reduced-density amorphous InGaZnO4 (ρ = 4.75 g cm⁻³), interstitial H (charge 0; as H on metal; nearest metals In at 1.8 Å, Ga at 3.0 Å, Ga at 3.6 Å, Zn at 3.6 Å and Zn at 4.3 Å) by hybrid DFT (HSE06) (remark: not checked against measurements; a learned potential made the glass; the structure isn't a minimum in HSE06) → energy relative to the mean of the two neighbouring charge states (positive if this form is never stable, counting only the hydride at -1) 2.17 eV